Calculated properties

With r²SCAN, we obtain for Nb2MnPd in I4/mmm (remark: the magnetic order is undecided) a net magnetic moment of 0.00 μB per atom. With r2SCAN+U, we obtain for Al2VO4 in Pbcm a net magnetic moment of 0.00 μB per atom. Calculations on Ga2SiO3 in P-31m with r²SCAN yield a net magnetic moment of 0.00 μB per atom. With r²SCAN, we obtain for LiSrCuO2 in P-1 a net magnetic moment of 0.00 μB per atom.